Simulation summary

## CGe2Si (#115), P-on-Ge substitution (PGe), site fraction 1/16
GFN1-xTB (tight binding) results
N(E) within ~0.4 eV of E_F: 0.156 states/eV per atom

## C15 HfW2 (Fd-3m), Zr substituting for Hf, 1 in 8
GGA-PBE results
N(E) within ~0.4 eV of E_F: 0.447 states/eV per atom

## CSi3 (#160), B-on-C substitution (BC), 6.25% B doping
GFN1-xTB (tight binding) results
remark: doubtful: it relaxed to a cell whose proportions differ from the given one's by over 8%
N(E) within ~0.4 eV of E_F: 0.123 states/eV per atom

## ordered Ta0.5Nb0.5SiC2 (#111)
GGA-PBEsol results
N(E) within ~0.4 eV of E_F: 0.538 states/eV per atom
mixing enthalpy with respect to P-4m2 NbSiC2 and P-4m2 TaSiC2: -0.594 meV atom⁻¹

## ZrNbN2 (P-6m2), neutral N vacancy, 36-atom cell
r²SCAN results
N(E) within ~0.4 eV of E_F: 0.390 states/eV per atom

## MoS2Te2Ti (#187), Nb-on-Mo substitution (NbMo), 25% Nb doping
LDA results
N(E) within ~0.4 eV of E_F: 0.697 states/eV per atom
total spin moment m_s of the cell: 0.005 μB
maximum local spin moment: 0.001 μB

## orthorhombic B2Ru, Ni-on-Ru substitution (NiRu), site fraction 1/8
GGA-PBEsol results
N(E) within ~0.4 eV of E_F: 0.305 states/eV per atom

## Co2NiSi6 (P-3m1), Al substituting for Co, 12.5% Al
GGA-PBEsol results
N(E) within ~0.4 eV of E_F: 0.250 states/eV per atom

## ordered InP0.5Sb0.5 (#160), neutral vacant P site (VP), cell size N_atoms = 28
r²SCAN results
N(E) within ~0.4 eV of E_F: 0.233 states/eV per atom

## gray As
WC results
N(E) within ~0.4 eV of E_F: 0.143 states/eV per atom

## ordered Li2Ga2AlSn0.5Ge0.5 (#8)
GGA-PBEsol results
N(E) within ~0.4 eV of E_F: 0.273 states/eV per atom
mixing enthalpy with respect to P1 Li2Ga2AlGe and P1 Li2Ga2AlSn: 3.037 meV atom⁻¹

## Cr2P3W (#187), neutral W-on-Cr antisite (WCr), cell size N_atoms = 24
GGA-PBEsol results
N(E) within ~0.4 eV of E_F: 0.525 states/eV per atom